First-principles data

r2SCAN+rVV10 gives Al4SbAs3 (P-43m, cubic) a mean on site force constant (Al) of 153 N/m, a mean on site force constant (Sb) of 180 N/m and a mean on site force constant (As) of 165 N/m.
r2SCAN meta-GGA gives SrZnPF (P4/nmm, tetragonal) a mean on site force constant (Sr) of 102 N/m, a mean on site force constant (Zn) of 82 N/m, a mean on site force constant (P) of 119 N/m and a mean on site force constant (F) of 81 N/m.